Computed values

[SOGGA] Ga₄CuPd₃Y₂ (P-4m2, #115), v_Pd⁰ (4-fold site), 30-site supercell, all Δμ = 0 relative to the elemental phases (remark: doubtful: it includes the strain energy of another functional's geometry): defect formation energy = 1.63 eV